Simulation summary

## TaS4 (C2/c, #15), Se dopant on a S site (Se_S) (site 4 of 4), 1 out of 32
r2SCAN+D3(BJ) results
substitution energy: 0.29 eV